DFT results

## Ga1 In1 O4 Zn1 (space group No. 160), substitutional Re on the Zn site
HSE results
remark: this charge state isn't settled
distance from the Re atom to its nearest neighbour, O (charge +5): 1.73 Å
displacement of the Re atom from the lattice site (charge +5): 0.03 Å
distance from the Re atom to its nearest neighbour, O (charge +4): 1.75 Å
displacement of the Re atom from the lattice site (charge +4): 0.08 Å
distance from the Re atom to its nearest neighbour, O (charge +3): 1.84 Å
displacement of the Re atom from the lattice site (charge +3): 0.14 Å

## hexagonal La2O3 (space group No. 164), substitutional Re on the La site
DD-RSH-CAM results
distance from the Re atom to its nearest neighbour, O (charge 0): 1.91 Å
displacement of the Re atom from the lattice site (charge 0): 1.04 Å
distance from the Re atom to its nearest neighbour, O (charge -1): 2.00 Å
displacement of the Re atom from the lattice site (charge -1): 1.07 Å
distance from the Re atom to its nearest neighbour, O (charge -4): 2.01 Å
displacement of the Re atom from the lattice site (charge -4): 0.97 Å

## Si2ON2 (space group Cmc21), Re on Si's site
DD-RSH-CAM results
distance from the Re atom to its nearest neighbour, O (charge +3): 1.75 Å
displacement of the Re atom from the lattice site (charge +3): 0.04 Å
distance from the Re atom to its nearest neighbour, O (charge +2): 1.77 Å
displacement of the Re atom from the lattice site (charge +2): 0.08 Å
distance from the Re atom to its nearest neighbour, O (charge +1): 1.79 Å
displacement of the Re atom from the lattice site (charge +1): 0.17 Å